[HSE06 hybrid DFT] Si2N2O [Cmc21], C on N's site next to C on N's site, in its lowest form at each charge (remark: not checked against measurements): relaxation volume in charge state -1 with the Fermi level at the valence band maximum = 11.9 Å^3, Ω_rel for q = -1 with EF at the conduction-band minimum = 2.6 Å^3